1. PtInAl in F4̄3m, #216, +1.2% biaxial strain in the (001) plane: PET-OMat-S (machine-learned potential) volume 20.3 Å³/atom
2. Fe₃Co₈Pd in P2/m, #10, -2% biaxial strain in the (010) plane: GGA-PBEsol volume 10.8 Å³/atom
3. In4HfGeSi2O14 in Cm: r²SCAN volume 13.0 Å³/atom
4. W₄Ag in Fmmm, #69: GGA-PBE volume 16.4 Å³/atom